Calculated properties

aminated monoclinic HfO$_2$(001) slab with 3.8 NH$_2$ and 3.8 OH per nm², both in bridge sites, C atom (bonded to H, O and 2 C) of intact adsorbed iPrOH, surface concentration Γ = 0.95 nm⁻²; HSE06 ΔSCF on r²SCAN+rVV10 geometries (remark: not checked against measurements; the surface is metastable, as it has a lower form); core-level C 1s binding-energy shift relative to C bonded to H, O and 2 C in gaseous iPrOH: -0.47 eV
($\bar{1}$11)-oriented monoclinic ZrO$_2$ after surface hydroxylation (4.5 × 10¹⁴ OH/cm² in bridging sites), C atom (bonded to 3 H and N; the lower in binding energy of 2 such) of intact adsorbed 1,3-dimethylimidazol-2-ylidene, surface concentration Γ = 0.75 nm⁻²; HSE06 ΔSCF on r²SCAN+rVV10 geometries (remark: not checked against measurements; a bond of the surface opens); core-level C 1s binding-energy shift (relative to C bonded to 3 H and N in gaseous IMe): -0.83 eV
α-cristobalite SiO2(101) with 4.9 single silanols per nm², C atom (in CHCuO2; bonded to H, 2 O and Cu) of the adsorbed product of the step O-Cu(hfac)* + HCOOH → O-Cu(O2CH)* + Hhfac (earlier: Cu(hfac)2 binds at O-H and loses hfac as Hhfac), coverage 0.61 per nm²; PBEsol ΔSCF on r²SCAN+rVV10 geometries (remark: not checked against measurements; the product may have lower forms; less sure, as electrons probably drifted into a level that the hole pulls down); E$_B$(C 1s) − E$_B$(C 1s of gaseous HCOOH, site bonded to H and 2 O): -1.30 eV
amorphous Al2O3 with 7.2 F per nm², C atom (bonded to H and 2 C; one of 5 alike) of intact adsorbed aniline, coverage 0.90 per nm²; HSE06 ΔSCF on r²SCAN+rVV10 geometries (remark: not checked against measurements; one small patch, and a learned potential made the glass; the surface is metastable, as it has a lower form; a bond of the surface opens); C 1s XPS binding-energy shift w.r.t. C bonded to H and 2 C in gas-phase benzenamine, averaged over 5 such atoms: 0.99 eV
hydroxylated wurtzite ZnO(10-10), with 3.0 terminal OH, 3.0 bridging OH and 3.0 H2O per nm², C atom (in C2H6Al; bonded to 3 H and Al; one of 2 alike) of the adsorbed product of the step O-H* + AlMe3 → O-AlMe2* + CH4, coverage 0.75 per nm²; PBEsol ΔSCF on r²SCAN+rVV10 geometries (remark: not checked against measurements; the product may have lower forms); C 1s CLS (reference: C bonded to 3 H and Al in TMAl gas): -1.68 eV
O-precovered Ru(0001) (0.25 ML, hcp sites, 2×2), C atom (bonded to 2 H, C and Si) of intact adsorbed Si(nPr)(OMe)3, surface concentration Γ = 0.57 nm⁻²; PBEsol ΔSCF on r²SCAN+rVV10 geometries (remark: not checked against measurements); core-level C 1s binding-energy shift (relative to C bonded to 2 H, C and Si in gaseous Si(nPr)(OMe)3, after adding the adsorbate-free surface's work function): -0.14 eV
hydroxylated (001) face of anatase-phase TiO$_2$ bearing 4.7 terminal OH groups per square nanometer, C atom (in C9H24N3Ti; bonded to 2 H, N and C; one of 3 alike) of the adsorbed product of the step O-H* + Ti(NEtMe)4 → O-Ti(NEtMe)3* + HNEtMe, surface concentration Γ = 0.78 nm⁻²; PBEsol ΔSCF on r²SCAN+rVV10 geometries (remark: not checked against measurements; the real surface's full reconstruction is left out; the product may have lower forms); core-level C 1s binding-energy shift (relative to C bonded to 2 H, N and C in gaseous Ti(NEtMe)4): -0.15 eV
OH- and H-passivated Si(100)-2×1 (one of each per dimer, OH lining one side of the row and H the other), C atom (in a molecule with no bond to the surface; bonded to 2 H and 2 C) of intact adsorbed EtCOOH, surface concentration Γ = 0.85 nm⁻²; r²SCAN ΔSCF on r²SCAN+rVV10 geometries (remark: not checked against measurements; the surface is metastable, as it has a lower form; at best metastable, as a reacted form is lower); core-level C 1s binding-energy shift (relative to C bonded to 2 H and 2 C in gaseous EtCOOH): -1.22 eV; initial-state part of the C 1s shift (relative to C bonded to 2 H and 2 C in gaseous EtCOOH): 0.05 eV; final-state (screening) part of the C 1s shift (relative to C bonded to 2 H and 2 C in gaseous EtCOOH): -1.27 eV
amorphous InGaZnO$_4$ bearing 6.9 OH groups per square nanometer, C atom (in C7H11NZr; bonded to 3 H and N; one of 2 alike) of the adsorbed product of the step O-H* + O-Zr(C5H5)(NMe2)2* → (O)2Zr(C5H5)(NMe2)* + HNMe2 (earlier: ZrCp(NMe2)3 binds at O-H and loses NMe2 as HNMe2), surface concentration Γ = 0.86 nm⁻²; r²SCAN ΔSCF on r²SCAN+rVV10 geometries (remark: not checked against measurements; one small patch, and a learned potential made the glass; the surface is metastable, as it has a lower form; the product may have lower forms); C 1s CLS w.r.t. C coordinated to 3 H and 1 N in the free CpZr(NMe2)3 molecule: 0.00 eV; initial-state part of the C 1s shift (relative to C bonded to 3 H and N in gaseous ZrCp(NMe2)3): 0.91 eV; final-state contribution to the C 1s core-level binding-energy shift relative to C bonded to 3 H and N in gas-phase ZrCp(NMe2)3: -0.91 eV
bare MgO (100) substrate, C atom (bonded to 3 H and C; one of 3 alike) of intact adsorbed AlEt3, surface concentration Γ = 0.71 nm⁻²; HSE06 ΔSCF on r²SCAN+rVV10 geometries (remark: not checked against measurements); C 1s core-level shift with respect to C bound to 3 H and one C in gas-phase triethylaluminum: -1.44 eV
β-Si$_3$N$_4$(0001) surface with 6.0 F and 6.0 NH per nm², C atom (bonded to 2 H, C and Al; one of 3 alike) of intact adsorbed AlEt3, surface concentration Γ = 0.67 nm⁻²; PBEsol ΔSCF on r²SCAN+rVV10 geometries (remark: not checked against measurements; at best metastable, as a reacted form is lower); C 1s CLS (ref. C bonded to 2 H, C and Al in AlEt3 gas): -1.18 eV
SiO$_2$ on 4H-SiC(0001) and (000-1) (model 4), C atom (bonded to 1 H at 1.08 Å, 1 C at 1.55 Å and 2 Si at 1.85 to 1.93 Å; 1.2 Å from the defect's centre; 1.5 Å into the 4H-SiC from the interface at the Si face (0001) of 4H-SiC) at a regular C-C bond with added 2 F (charge 0; 0.4 Å into the 4H-SiC from the interface at the Si face (0001) of 4H-SiC) in a stack; r²SCAN ΔSCF on HSE06 geometries (remark: atoms' shifts narrowly missed their lab check; one small model of the interface; a bond of the stack has broken; the named bond stays whole, and another breaks); C 1s XPS chemical shift from the mean binding energy in the defect-free 4H-SiC interior: 0.47 eV